{"formula": "α-quartz SiO2", "case": "pair made of interstitial Na and a C substitutional on Si, charge 0, C1 symmetry", "xc": "RPBE at r2SCAN's lattice", "length of the shortest C–O bond at the defect center [Å]": 1.333}